Simulation summary

an O vacancy with added 2 H near the interface of Al2O3 on As-terminated In0.5Ga0.5As(001), 1.0 Å into the amorphous Al2O3 from interface 1, the upper As-terminated (001) face of In0.5Ga0.5As against Al2O3; HSE06 (remark: one site in one model; this method missed its lab check); isotropic As-75 hyperfine coupling of the atom with the most spin (charge state -1): 212.0 MHz